trigonal ZnMg2O3 [P-3m1] by PBE+D3(BJ) -> mean electron mass 0.30 electron masses
monoclinic BiSbS3 [Cm] by mBJ -> theoretical band gap 1.11 eV
cristobalite-like BPO4, -3% biaxial strain in the (001) plane, other dimensions held by PBE -> energy relative to the unstrained cell 8.467 meV/atom, mean in-plane stress, positive in tension -3.645 GPa
cubic HfO2 by MACE-MPA-0 (machine-learned potential) -> lowest optical phonon at the zone centre (negative if imaginary) 232.7 cm⁻¹
hexagonal SnO2 [P63/mmc] by SevenNet-l3i5 (machine-learned potential) -> energy of formation -1.21 eV per atom [observed: SnO2 (tetragonal, P42/mnm): formation enthalpy = -580.7 kJ/mol, or -2.006 eV/atom (298 K)]
trigonal In2NP [P3m1], +1.6% uniaxial strain along [1-100] by PBEsol -> lattice constant a 3.857 Å, lattice constant c 6.359 Å, density 5.632 g/cm³, mean distance to the nearest neighbour 2.266 Å, shortest distance from P to its first shell of neighbours 2.457 Å, longest distance from P to its first shell of neighbours 2.551 Å
trigonal CuAg2Ir3 [P3m1] by PBE -> density 15.63 g/cm³, mean distance to the nearest neighbour 2.715 Å, lattice constant a 2.756 Å, lattice constant c 27.66 Å, mean distance from the Ir site to its 12 nearest neighbours 2.771 Å
monoclinic ordered Si1.5Ge0.5C [Cm], -2.4% biaxial strain in the (001) plane, other dimensions held by PBEsol -> density of states within about 0.4 eV of the Fermi level 0.147 states/eV per atom, mean in-plane stress, positive in tension -9.216 GPa
Tl3AsSe2S [Cm] by PBE -> lowest optical phonon at the zone centre (negative if imaginary) 23.64 cm⁻¹
CsCl-type MnPt by WC (remark: not the ground state; doubtful) -> density of states within about 0.2 eV of the Fermi level 0.659 states/eV per atom, mean Fermi velocity 4.703 10⁵ m/s, spin polarisation near the Fermi level -48.53 %
hexagonal PtIr3Cu6 [P-6m2], +1.2% biaxial strain in the (0001) plane by PW91 -> density of states within about 0.2 eV of the Fermi level 0.958 states/eV per atom
hexagonal ordered Zr0.5Ti0.5N [P-6m2], +1.5% biaxial strain in the (0001) plane, other dimensions held by PBEsol (remark: without LO-TO splitting) -> top optical phonon 662 cm⁻¹
tetragonal CuCdO2 [P4/mmm] by SevenNet-l3i5 (machine-learned potential) -> shear modulus (Hill average) 45.27 GPa, Young's modulus (Hill average) 121.8 GPa, elastic constant C11 264.7 GPa, elastic constant C12 164.1 GPa, elastic constant C13 51.34 GPa, elastic constant C33 184.2 GPa
rhombohedral V2Ti3C2N3 [R3m] by PET-OMat-S (machine-learned potential) -> elastic constant C44 161.6 GPa, Poisson's ratio (Hill average) 0.257, longitudinal speed of sound in a polycrystal 9.289 km/s, transverse speed of sound in a polycrystal 5.310 km/s, elastic Debye temperature 830.9 K
rhombohedral TiMg2GeO6 [R3], -0.8% uniaxial strain along [0001] by LDA -> mean electron mass 1.28 electron masses
rhombohedral ScSbSTe2 [R3m], on the lattice of InSbSTe2 by WC -> hole mass (harmonic mean over directions) 0.261 m_e